DFT results

We ran RPBE//rev-vdW-DF2 on Rh(CH2CHCHCH2)Cp adsorbed on Rh(211) precovered with 7.9 O per nm² (1.78 nm² cell) (remark: the same calculation in rev-vdW-DF2 missed its lab check on clean surfaces) and found that its formation energy (against Rh(CH2CHCHCH2)Cp(g)) is 0.75 eV and its change in adsorption energy from the clean surface (positive if weaker) is 2.00 eV.
We ran rev-vdW-DF2 on cyclo[CCCH2CH2CCCHCH]* on Ir(100) (remark: this method missed its lab check) and found that its formation energy (against CH4(g) and H2(g)) is 6.83 eV.
We ran HSE on interstitial H near the interface of orthorhombic Hf0.5Zr0.5O2(100) on amorphous Al2O3 (0.1 Å into the amorphous Al2O3 from interface 1, bonded to 1 O at charge +1, bonded to 2 Al at charge -1, Fermi level at the VBM of orthorhombic Hf0.5Zr0.5O2, against H2 molecules) (remark: one site in one model; not checked against measurements) and found that its formation energy (charge +1) is -3.14 eV.
We ran r²SCAN on interstitial O near SiO2 on polar Al0.25Ga0.75N faces (5.1 Å into the Al0.25Ga0.75N from interface 2, the N face, (000-1), of Al0.25Ga0.75N against SiO2, bonded to 2 Al + 2 Ga at charge +2, bonded to 3 Al at charge -2, Fermi level at the VBM of Al0.25Ga0.75N, against O2 molecules) (remark: one site in one model; not converged with the cell's size; not checked against measurements) and found that its formation energy (charge -2) is 4.88 eV.
We ran r²SCAN on interstitial H near the HfSiO4/Si(001) interface (7.6 Å into the amorphous HfSiO4 from interface 2, the lower (001) face of Si against HfSiO4, bonded to 1 O at charge +1, bonded to 1 Si at charge -1, Fermi level at the VBM of Si, against H2 molecules) (remark: one site in one model; not checked against measurements) and found that its formation energy (charge +1) is 0.63 eV and its formation energy (charge -1) is 0.86 eV.
When interstitial H near the interface of Al2O3 on Ge(001) (0.7 Å into the amorphous Al2O3 from interface 1, the upper (001) face of Ge against Al2O3, bonded to 1 O at charge +1, bonded to 1 O at charge -1, Fermi level at the VBM of Ge, against H2 molecules) is calculated with HISS (remark: one site in one model; includes a wider rearrangement of the stack; the H stays a proton, with its electrons on the stack's own atoms; its depth differs with its charge; not checked against measurements), the formation energy (charge -1) is -0.92 eV.
We ran HSE on the molecular O2 interstitial defect in amorphous InZnO (In/Zn = 1/1) (at a site beside a void where it rests at charge 0 as a triplet O2 molecule, with O bonded to In at 2.58 Å, and O bonded to Zn at 2.19 Å, Fermi level at the conduction band minimum, against O2 gas) (remark: a learned potential made the glass; not checked against measurements, and a related check on crystals missed; without dispersion; one site in one model) and found that its formation energy (charge -2) is 1.03 eV.
We ran r2SCAN+rVV10//rev-vdW-DF2 on AlH(N(CH3)3) adsorbed on Al-terminated D023-ZrAl3(110) (remark: the same calculation in rev-vdW-DF2 missed its lab check) and found that its formation energy (against Al(s), CH4(g), NH3(g) and H2(g)) is 1.73 eV.
We ran r²SCAN on arsenic vacancy near the Al2O3/In0.5Ga0.5As(110) interface (0.6 Å into the In0.5Ga0.5As from interface 1, the upper (110) face of In0.5Ga0.5As against Al2O3, at a site bonded to 1 Al + 2 Ga + 1 In, Fermi level at the VBM of In0.5Ga0.5As, against grey As) (remark: one site in one model; includes a wider rearrangement of the stack; not converged with the cell's size; not checked against measurements) and found that its formation energy (charge -1) is 1.15 eV.
We ran optB88-vdW//rev-vdW-DF2 on atomic H adsorbed on Si-terminated CoSi2(111) precovered with 2.7 (Cp) per nm² (1.49 nm² cell) (remark: the same calculation in rev-vdW-DF2 missed its lab check on clean surfaces; the search may have missed a lower arrangement of the layer) and found that its formation energy (against H2(g)) is -0.32 eV.
When interstitial gallium near the interface between amorphous SiO2 and amorphous InGaZnO4 in model 2 (0.9 Å into the amorphous InGaZnO4 from interface 2, bonded to 5 O at charge +3, bonded to 3 O + 1 Si at charge +1, Fermi level at the VBM of amorphous InGaZnO4, against α-Ga) is calculated with HISS (remark: one site in one model; not converged with the cell's size; an unsure charge correction; a hybrid's energy for a metal is a doubtful reference; not checked against measurements), the formation energy (charge +3) is -9.35 eV.
We ran RPBE//rev-vdW-DF2 on TaH(NH2)Cp2 adsorbed on N-terminated ε-TaN(10-11) (remark: the same calculation in rev-vdW-DF2 missed its lab check; an adsorbate's ring lies on the surface, and has nearly left its metal) and found that its formation energy (against Ta(s), CH4(g), NH3(g) and H2(g)) is 11.02 eV.
When As on Si's site near the interface of SiO2 on Si(001) (model 3) (1.6 Å into the amorphous SiO2 from interface 2, at a site bonded to 4 O, Fermi level at the VBM of Si, against grey As and Si) is calculated with HSE (remark: one site in one model; not converged with the cell's size; not checked against measurements), the formation energy (charge +1) is 5.23 eV.
We ran HSE on F_O in amorphous In-Ga-Zn-O (In:Ga:Zn = 2:1:2) (at an O site originally bonded to Ga at 1.78 Å, Ga at 1.91 Å, In at 2.15 Å, Fermi level at the conduction band minimum, against ½F2 and ½O2) (remark: a learned potential made the glass; not checked against measurements; one site in one model) and found that its formation energy (charge +1) is -1.31 eV.
We ran rev-vdW-DF2 on CH2CH2OH adsorbed on Ru(0001) precovered with 9.8 O per nm² (1.02 nm² cell) (remark: this method missed its lab check on clean surfaces) and found that its formation energy (against CH4(g), H2O(g) and H2(g)) is 1.34 eV and its change in adsorption energy from the clean surface (positive if weaker) is 0.15 eV.
When HCO adsorbed on Mo(110) precovered with 1.1 PhMe per nm² (1.75 nm² cell) is calculated with RPBE//rev-vdW-DF2 (remark: the same calculation in rev-vdW-DF2 missed its lab check on clean surfaces), the formation energy (against CH4(g), H2O(g) and H2(g)) is 0.96 eV.
We ran PBEsol on r2SCAN geometries on a neutral silicon vacancy (V_Si) in TiSi (space group No. 62) (rich limits set by the pure elements or spontaneous vacancies, ignoring other compounds) (remark: not checked against measurements) and found that its formation energy (Ti-rich) is 1.30 eV and its formation energy (Si-rich) is 3.01 eV.
When Mo on Al's site near the interface of amorphous Al2O3 on amorphous InGa3Zn2O8 (0.0 Å into the amorphous InGa3Zn2O8 from interface 1, at a site bonded to 5 O, Fermi level at the VBM of amorphous InGa3Zn2O8, against bcc Mo and fcc Al) is calculated with HISS (remark: one site in one model; a hybrid's energy for a metal is a doubtful reference; not checked against measurements), the formation energy (charge +3) is -3.45 eV, the formation energy (charge +2) is -2.00 eV and the formation energy (charge +1) is 0.74 eV.
When Al/Ru-terminated RuAl(110) with adsorbed Ru(C2H4)F4 is calculated with RPBE//rev-vdW-DF2 (remark: the same calculation in rev-vdW-DF2 missed its lab check; some starts fell apart, so it may be short-lived), the formation energy (against Ru(s), CH4(g), HF(g) and H2(g)) is 2.07 eV.
When atomic H adsorbed on Co/Si-terminated CoSi(100) precovered with 1.9 (EtCp) per nm² (1.56 nm² cell) is calculated with r2SCAN+rVV10//rev-vdW-DF2 (remark: the same calculation in rev-vdW-DF2 missed its lab check on clean surfaces; the slab's lower magnetic state isn't used), the formation energy (against H2(g)) is -0.32 eV.
We ran RPBE//rev-vdW-DF2 on the Ta adatom on F-precovered, Al-terminated Al3Ta(110) (8.6 F/nm²) (1.4 nm² cell) (remark: the same calculation in rev-vdW-DF2 missed its lab check on clean surfaces; the surface itself rearranges) and found that its formation energy (against Ta(s)) is 1.82 eV and its change in adsorption energy from the clean surface (positive if weaker) is -0.20 eV.
We ran r²SCAN on Hf_Si near the o-phase Hf0.5Zr0.5O2(100)/amorphous SiO2 heterointerface (1.2 Å into the amorphous SiO2 from interface 2, at a site bonded to 4 O, Fermi level at the VBM of orthorhombic Hf0.5Zr0.5O2, against hcp Hf and Si) (remark: one site in one model; not checked against measurements) and found that its formation energy (charge 0) is -1.92 eV.
When Al(acac)I adsorbed on Al/Cu-terminated θ-CuAl2(101) (acac: acetylacetonate) is calculated with rev-vdW-DF2 (remark: this method missed its lab check), the formation energy (against Al(s), CH4(g), H2O(g), HI(g) and H2(g)) is 1.16 eV.
We ran optB88-vdW//rev-vdW-DF2 on CH3CH2CH adsorbed on Al/Cu-terminated η2-CuAl(001) (axes b < c < a) (remark: the same calculation in rev-vdW-DF2 missed its lab check) and found that its formation energy (against CH4(g) and H2(g)) is 1.76 eV.